Task: estimate the r2SCAN+rVV10//rev-vdW-DF2 result for the reaction NH2NH* → NHNH* + H* on Hf/N-terminated HfN(100) (remark: the same calculation in rev-vdW-DF2 missed its lab check; the program warned about an electronic state).
Answer: activation barrier from the adsorbed reactant 1.08 eV

Task: estimate the r2SCAN+rVV10//rev-vdW-DF2 result for the reaction Ni(acac)* → Ni* + acac* on Ni/Si-terminated NiSi(111) (acac: acetylacetonate) (remark: the same calculation in rev-vdW-DF2 missed its lab check; the barrier may be far too high, as the path may not begin at the reactant's lowest pose).
Answer: activation barrier from the adsorbed reactant 0.95 eV

Q: What does RPBE//rev-vdW-DF2 give for the reaction CH3C(CH2)OH* → CH3C(CH)OH* + H* on Si-terminated MnP-type RhSi(011) (axes b < a < c)?
A: The activation barrier from the adsorbed reactant is 0.59 eV and the energy of the transition state relative to the gas-phase reactant is 0.33 eV.

Q: What does optB88-vdW//rev-vdW-DF2 give for N<sub>2</sub>H<sub>4</sub>* dissociation to NH<sub>2</sub>NH* + H* at the (110) surface of molybdenum (remark: the same calculation in rev-vdW-DF2 missed its lab check)?
A: The activation barrier from the adsorbed reactant is 0.63 eV and the energy of the transition state relative to the gas-phase reactant is -1.09 eV.

Q: What does optB88-vdW//rev-vdW-DF2 give for the surface reaction Al(CH<sub>3</sub>CH(CH<sub>2</sub>)CH<sub>3</sub>)2(acac)(ads) → Al(CH<sub>3</sub>CH(CH<sub>2</sub>)CH<sub>3</sub>)2(ads) + acac(ads) on Al/Ni-terminated NiAl(110) (acac: acetylacetonate) (remark: the same calculation in rev-vdW-DF2 missed its lab check; only an estimate, as no saddle converged)?
A: The activation barrier from the adsorbed reactant is 1.01 eV and the energy of the transition state relative to the gas-phase reactant is -0.31 eV.

Q: What does r2SCAN+rVV10//rev-vdW-DF2 give for breakdown of COOH already adsorbed on N/Ti-terminated TiN(100) into CO* and OH* (remark: the same calculation in rev-vdW-DF2 missed its lab check; the saddle is mainly another motion than the bond's breaking)?
A: The activation barrier from the adsorbed reactant is 0.39 eV.

Q: What does RPBE//rev-vdW-DF2 give for the surface reaction SiH<sub>2</sub>Cl<sub>2</sub>* → SiHCl<sub>2</sub>* + H* on the silicon-terminated (111) face of C54-phase TiSi<sub>2</sub> at an initial N(CH<sub>3</sub>)<sub>2</sub> coverage of 3.7 per nm² (periodic surface cell of 1.36 square nanometres) (remark: an adsorbed state may be short-lived; it may split as it lands; the layer rearranges into a higher form than its reference, and a lower one may exist; the reactant is unbound in this method, so this means little)?
A: The activation barrier from the adsorbed reactant is 1.44 eV.

Task: estimate the r2SCAN+rVV10//rev-vdW-DF2 result for the bond scission of adsorbed Al(CH<sub>3</sub>O)I that gives AlI* and CH<sub>3</sub>O* on the Al-terminated (110) surface of Al<sub>3</sub>Ta (remark: the same calculation in rev-vdW-DF2 missed its lab check; the saddle has no imaginary mode on a rigid slab; the top lies below the separated reactants or products).
Answer: activation barrier from the adsorbed reactant 0.76 eV

Task: estimate the RPBE//rev-vdW-DF2 result for the elementary reaction Ru(acac)3(ads) → Ru(CH<sub>3</sub>C(O)CHC(CH<sub>2</sub>)O)(acac)2(ads) + H(ads) on the Ru(0001) surface (acac: acetylacetonate) (remark: an adsorbed state has a lower form, perhaps behind a barrier; the reactant is unbound in this method, so this means little).
Answer: activation barrier from the adsorbed reactant 0.24 eV

Task: estimate the RPBE//rev-vdW-DF2 result for cleavage of CHOH* into CH* and OH* on IrSi(011) terminated by Si (axis convention b < a < c).
Answer: activation barrier from the adsorbed reactant 0.12 eV

Q: What does rev-vdW-DF2 give for the reaction cyclo[C(CH3)CHC(CH3)OSiO]* → SiOC(CH3)(CHC(CH3)(O))* on Rh(111) (remark: this method missed its lab check)?
A: The activation barrier from the adsorbed reactant is 0.38 eV.

Task: estimate the RPBE//rev-vdW-DF2 result for the reaction Al(dmap)* → Al* + dmap* on Ni(111) (dmap: 1-dimethylamino-2-propoxide) (remark: DFT didn't follow the whole path).
Answer: activation barrier from the adsorbed reactant 2.72 eV

Task: estimate the rev-vdW-DF2 result for CH<sub>2</sub>C(O)O* dissociation to CHC(O)O* + H* at the (211) surface of iridium (remark: this method missed its lab check).
Answer: activation barrier from the adsorbed reactant 0.68 eV

Q: What does optB88-vdW//rev-vdW-DF2 give for CH<sub>3</sub>NCH* decomposition to CH<sub>3</sub>N* and CH* over the Si-terminated (210) facet of HfSi (lattice parameters ordered b < c < a) (remark: the same calculation in rev-vdW-DF2 missed its lab check)?
A: The activation barrier from the adsorbed reactant is 0.98 eV.

Q: What does r2SCAN+rVV10//rev-vdW-DF2 give for the reaction Si3H8* → SiH3SiH2* + SiH3* on Si-terminated PtSi(011) (axes b < a < c) (remark: the same calculation in rev-vdW-DF2 missed its lab check)?
A: The activation barrier from the adsorbed reactant is 0.54 eV and the energy of the transition state relative to the gas-phase reactant is 0.02 eV.

Q: What does r2SCAN+rVV10//rev-vdW-DF2 give for the reaction ZrCp2* → Zr(cyclo[CCHCHCHCH])(Cp)* + H* on Si-terminated ZrSi2(021) (axes c < a < b) (remark: the same calculation in rev-vdW-DF2 missed its lab check)?
A: The activation barrier from the adsorbed reactant is 0.50 eV.

Q: What does r2SCAN+rVV10//rev-vdW-DF2 give for the reaction OH* → H* + O* on Co/Si-terminated CoSi(100) precovered with 15.4 Si per nm² (periodic surface cell of 1.17 square nanometres) (remark: the same calculation in rev-vdW-DF2 missed its lab check on clean surfaces' barriers; the surface itself rearranges; the barrier may be too high, as the path starts above the reactants' lowest state; the slab's lower magnetic state isn't used)?
A: The activation barrier from the adsorbed reactant is 1.02 eV.

Q: What does rev-vdW-DF2 give for the reaction Si(CH3)2(N(C(CH3)(NCH3))(CH3))* → Si(CH3)(N(C(CH3)(NCH3))(CH3))* + CH3* on Cu(111) (remark: this method missed its lab check)?
A: The activation barrier from the adsorbed reactant is 1.35 eV.

Q: What does rev-vdW-DF2 give for the reaction Al(N(CH3)2)(acac)* → Al(N(CH3)2)* + acac* on Al-terminated RuAl(100) (acac: acetylacetonate) (remark: this method missed its lab check)?
A: The activation barrier from the adsorbed reactant is 1.71 eV.

Q: What does rev-vdW-DF2 give for SiIN(CH<sub>3</sub>)<sub>2</sub>* → SiN(CH<sub>3</sub>)<sub>2</sub>* + I* on the Si-terminated TaSi<sub>2</sub>(10-12) surface (remark: this method missed its lab check)?
A: The activation barrier from the adsorbed reactant is 0.51 eV.

Task: estimate the rev-vdW-DF2 result for the bond scission of adsorbed Al(C<sub>2</sub>H<sub>5</sub>)I<sub>2</sub> that gives AlI<sub>2</sub>* and C<sub>2</sub>H<sub>5</sub>* on the Al-terminated (110) surface of Al<sub>3</sub>Ti (remark: this method missed its lab check).
Answer: activation barrier from the adsorbed reactant 0.32 eV and energy of the transition state relative to the gas-phase reactant -1.75 eV

Task: estimate the RPBE//rev-vdW-DF2 result for the surface reaction COOH_ads → CO_ads + OH_ads on tetragonal WSi<sub>2</sub>(112), Si termination.
Answer: activation barrier from the adsorbed reactant 0.62 eV

Q: What does r2SCAN+rVV10//rev-vdW-DF2 give for the reaction Co(EtCp)* → Co(cyclo[C(CHCH3)CHCHCHCH])* + H* on Al/Co-terminated CoAl(110) (remark: the same calculation in rev-vdW-DF2 missed its lab check; the energy of spin polarization is rev-vdW-DF2's; the program warned about an electronic state; the slab's lower magnetic state isn't used)?
A: The activation barrier from the adsorbed reactant is 0.74 eV.

Q: What does rev-vdW-DF2 give for the reaction CH3C(CH2)CH2* → tmm* + H* on Si-terminated tetragonal MoSi2(112) (tmm: trimethylenemethane) (remark: this method missed its lab check)?
A: The activation barrier from the adsorbed reactant is 0.92 eV.